Simulation summary

- Ag2SiSe3 [Cc], holes: r²SCAN with spin–orbit coupling highest power factor over relaxation time (300 K) 15 ×10¹⁰ W/(m K² s), highest power factor over relaxation time (600 K) 20 ×10¹⁰ W/(m K² s), highest power factor over relaxation time (900 K) 21 ×10¹⁰ W/(m K² s)
- tetragonal ordered ZnTe0.5Se0.5 [No. 115], conduction electrons: r²SCAN with spin–orbit coupling highest power factor over relaxation time (300 K) 1.4 ×10¹⁰ W/(m K² s), highest power factor over relaxation time (600 K) 5.6 ×10¹⁰ W/(m K² s), highest power factor over relaxation time (900 K) 14 ×10¹⁰ W/(m K² s)
- rhombohedral MgHfO3 [No. 161], conduction electrons: HSE06 with spin–orbit coupling highest power factor over relaxation time (300 K) 32 ×10¹⁰ W/(m K² s), highest power factor over relaxation time (600 K) 53 ×10¹⁰ W/(m K² s), highest power factor over relaxation time (900 K) 63 ×10¹⁰ W/(m K² s)
- orthorhombic Pd3S [No. 63], conduction electrons: r²SCAN with spin–orbit coupling (remark: The undoped crystal's own electrons and holes change the coefficient by 10 μV/K or more up to 10²¹ per cm³ at 300 K, up to 10²¹ at 600 K and up to 10²¹ at 900 K, and the second set's often at heavier doping and lower temperature too. Those values, of which some even have their sign reversed, hang on the overlap, and on giving electrons and holes the same relaxation time. r2SCAN can close a real gap. HSE06 gives these bands no gap) highest power factor over relaxation time (300 K) 3.9 ×10¹⁰ W/(m K² s), highest power factor over relaxation time (600 K) 6.5 ×10¹⁰ W/(m K² s), highest power factor over relaxation time (900 K) 8.7 ×10¹⁰ W/(m K² s)
- tetragonal AgGeBO4 [No. 82], hole transport: r²SCAN with spin–orbit coupling highest power factor over relaxation time (300 K) 23 ×10¹⁰ W/(m K² s), highest power factor over relaxation time (600 K) 27 ×10¹⁰ W/(m K² s), highest power factor over relaxation time (900 K) 24 ×10¹⁰ W/(m K² s)
- rock-salt HoP, hole transport: r²SCAN with spin–orbit coupling (remark: The undoped crystal's own electrons and holes change the coefficient by 10 μV/K or more up to 10²⁰ per cm³ at 300 K, up to 10²¹ at 600 K and up to 10²¹ at 900 K, and the second set's often at heavier doping and lower temperature too. Those values, of which some even have their sign reversed, hang on the overlap, and on giving electrons and holes the same relaxation time. r2SCAN can close a real gap. In the DFT code and without spin-orbit coupling, HSE06 gives these bands no gap) highest power factor over relaxation time (300 K) 0.79 ×10¹⁰ W/(m K² s), highest power factor over relaxation time (600 K) 3.3 ×10¹⁰ W/(m K² s), highest power factor over relaxation time (900 K) 7.1 ×10¹⁰ W/(m K² s)
- zavaritskite (BiOF), hole transport: r²SCAN with spin–orbit coupling highest power factor over relaxation time (300 K) 13 ×10¹⁰ W/(m K² s), highest power factor over relaxation time (600 K) 32 ×10¹⁰ W/(m K² s), highest power factor over relaxation time (900 K) 48 ×10¹⁰ W/(m K² s)
- monoclinic AgZnGaTe3 [No. 8], conduction electrons: HSE06 with spin–orbit coupling highest power factor over relaxation time (300 K) 5.4 ×10¹⁰ W/(m K² s), highest power factor over relaxation time (600 K) 19 ×10¹⁰ W/(m K² s), highest power factor over relaxation time (900 K) 34 ×10¹⁰ W/(m K² s)
- orthorhombic Ca2AuN [No. 63], hole transport: HSE06 with spin–orbit coupling highest power factor over relaxation time (300 K) 20 ×10¹⁰ W/(m K² s), highest power factor over relaxation time (600 K) 24 ×10¹⁰ W/(m K² s), highest power factor over relaxation time (900 K) 18 ×10¹⁰ W/(m K² s)
- rhombohedral Ag2TiTeO6 [No. 146], conduction electrons: HSE06 with spin–orbit coupling highest power factor over relaxation time (300 K) 3.5 ×10¹⁰ W/(m K² s), highest power factor over relaxation time (600 K) 11 ×10¹⁰ W/(m K² s), highest power factor over relaxation time (900 K) 20 ×10¹⁰ W/(m K² s)
- tetragonal Ag3CrO4Cl [No. 129], hole transport: HSE06 with spin–orbit coupling highest power factor over relaxation time (300 K) 22 ×10¹⁰ W/(m K² s), highest power factor over relaxation time (600 K) 40 ×10¹⁰ W/(m K² s), highest power factor over relaxation time (900 K) 53 ×10¹⁰ W/(m K² s)
- hexagonal LiHoGe [No. 189], hole transport: r²SCAN with spin–orbit coupling (remark: The undoped crystal's own electrons and holes change the coefficient by 10 μV/K or more up to 10²⁰ per cm³ at 300 K, up to 10²⁰ at 600 K and up to 10²¹ at 900 K, and the second set's often at heavier doping and lower temperature too. Those values, of which some even have their sign reversed, hang on the overlap, and on giving electrons and holes the same relaxation time. r2SCAN can close a real gap. In the DFT code and without spin-orbit coupling, HSE06 gives these bands no gap) highest power factor over relaxation time (300 K) 8.7 ×10¹⁰ W/(m K² s), highest power factor over relaxation time (600 K) 17 ×10¹⁰ W/(m K² s), highest power factor over relaxation time (900 K) 31 ×10¹⁰ W/(m K² s)
- HgCdTe2 [I-42d], electrons: HSE06 with spin–orbit coupling highest power factor over relaxation time (300 K) 0.80 ×10¹⁰ W/(m K² s), highest power factor over relaxation time (600 K) 2.2 ×10¹⁰ W/(m K² s), highest power factor over relaxation time (900 K) 4.2 ×10¹⁰ W/(m K² s)
- orthorhombic SrAg2SnSe4 [No. 23], hole transport: r²SCAN with spin–orbit coupling (remark: The undoped crystal's own electrons and holes change the coefficient by 10 μV/K or more up to 10¹⁸ per cm³ at 300 K, up to 10¹⁹ at 600 K and up to 10¹⁹ at 900 K, and the second set's often at heavier doping and lower temperature too. Those values hang on the gap, and on giving electrons and holes the same relaxation time. r2SCAN usually makes a gap too narrow. HSE06 gives these bands a gap of 0.62 eV) highest power factor over relaxation time (300 K) 2.9 ×10¹⁰ W/(m K² s), highest power factor over relaxation time (600 K) 7.9 ×10¹⁰ W/(m K² s), highest power factor over relaxation time (900 K) 14 ×10¹⁰ W/(m K² s)
- monoclinic Li2Sn(OH)6 [No. 14], hole transport: r²SCAN with spin–orbit coupling (remark: The holes are so heavy that they may hop rather than move in bands, which the calculation assumes) highest power factor over relaxation time (300 K) 7.3 ×10¹⁰ W/(m K² s), highest power factor over relaxation time (600 K) 9.3 ×10¹⁰ W/(m K² s), highest power factor over relaxation time (900 K) 9.3 ×10¹⁰ W/(m K² s)
- tetragonal Sr3Lu2O6 [No. 139], conduction electrons: HSE06 with spin–orbit coupling highest power factor over relaxation time (with a coefficient of at least 100 microvolt per K, 300 K) 2.6 ×10¹⁰ W/(m K² s), highest power factor over relaxation time (with a coefficient of at least 100 microvolt per K, 600 K) 9.6 ×10¹⁰ W/(m K² s)
- hexagonal LaMgGa [No. 189], hole transport: r²SCAN with spin–orbit coupling (remark: The undoped crystal's own electrons and holes change the coefficient by 10 μV/K or more up to 10²⁰ per cm³ at 300 K, up to 10²¹ at 600 K and up to 10²¹ at 900 K, and the second set's often at heavier doping and lower temperature too. Those values, of which some even have their sign reversed, hang on the overlap, and on giving electrons and holes the same relaxation time. r2SCAN can close a real gap. HSE06 gives these bands no gap) highest power factor over relaxation time (300 K) 8.4 ×10¹⁰ W/(m K² s), highest power factor over relaxation time (600 K) 17 ×10¹⁰ W/(m K² s), highest power factor over relaxation time (900 K) 13 ×10¹⁰ W/(m K² s)
- 1T-ZrSe2 [P-3m1], holes: r²SCAN with spin–orbit coupling (remark: The undoped crystal's own electrons and holes change the coefficient by 10 μV/K or more up to 10¹⁹ per cm³ at 600 K and up to 10¹⁹ at 900 K, and the second set's often at heavier doping and lower temperature too. Those values hang on the gap, and on giving electrons and holes the same relaxation time. r2SCAN usually makes a gap too narrow. HSE06 gives these bands a gap of 0.80 eV) highest power factor over relaxation time (300 K) 8.6 ×10¹⁰ W/(m K² s), highest power factor over relaxation time (600 K) 24 ×10¹⁰ W/(m K² s), highest power factor over relaxation time (900 K) 42 ×10¹⁰ W/(m K² s)
- Mg2InSbN4 [Pmn21], holes: r²SCAN with spin–orbit coupling highest power factor over relaxation time (300 K) 14 ×10¹⁰ W/(m K² s), highest power factor over relaxation time (600 K) 33 ×10¹⁰ W/(m K² s), highest power factor over relaxation time (900 K) 44 ×10¹⁰ W/(m K² s)
- tetragonal BeZnSi2P4 [No. 82], conduction electrons: r²SCAN with spin–orbit coupling highest power factor over relaxation time (300 K) 13 ×10¹⁰ W/(m K² s), highest power factor over relaxation time (600 K) 35 ×10¹⁰ W/(m K² s), highest power factor over relaxation time (900 K) 63 ×10¹⁰ W/(m K² s)
- BiCuOTe [P4/nmm], holes: r²SCAN with spin–orbit coupling (remark: The undoped crystal's own electrons and holes change the coefficient by 10 μV/K or more up to 10²⁰ per cm³ at 300 K, up to 10²⁰ at 600 K and up to 10²¹ at 900 K, and the second set's often at heavier doping and lower temperature too. Those values, of which some even have their sign reversed, hang on the overlap, and on giving electrons and holes the same relaxation time. r2SCAN can close a real gap. HSE06 gives these bands a gap of 0.20 eV) highest power factor over relaxation time (with a coefficient of at least 100 microvolt per K, 300 K) 25 ×10¹⁰ W/(m K² s)
- kappa-Al2O3, hole transport: HSE06 with spin–orbit coupling (remark: The holes are so heavy that they may hop rather than move in bands, which the calculation assumes) highest power factor over relaxation time (300 K) 14 ×10¹⁰ W/(m K² s), highest power factor over relaxation time (600 K) 15 ×10¹⁰ W/(m K² s), highest power factor over relaxation time (900 K) 14 ×10¹⁰ W/(m K² s)
- alpha-cristobalite SiO2, conduction electrons: r²SCAN with spin–orbit coupling highest power factor over relaxation time (300 K) 3.1 ×10¹⁰ W/(m K² s), highest power factor over relaxation time (600 K) 8.6 ×10¹⁰ W/(m K² s), highest power factor over relaxation time (900 K) 16 ×10¹⁰ W/(m K² s)
- orthorhombic ordered Hg0.5Cd0.5S [No. 31], hole transport: HSE06 with spin–orbit coupling highest power factor over relaxation time (300 K) 9.1 ×10¹⁰ W/(m K² s), highest power factor over relaxation time (600 K) 28 ×10¹⁰ W/(m K² s), highest power factor over relaxation time (900 K) 48 ×10¹⁰ W/(m K² s)